Computed values

Q: What does r2SCAN give for ordered Na0.5Li0.5TiHF6 [P1]?
A: The formation energy is -3.1 eV/atom.

Q: What does r2SCAN give for MgHf2O5 [Cc] (no spin)?
A: The formation energy is -3.5 eV/atom.

Task: estimate the r2SCAN result for YRu2O6 [Pbcn].
Answer: formation energy -1.9 eV/atom

Task: estimate the r2SCAN result for TiCr2In [P4mm].
Answer: formation energy -0.1 eV/atom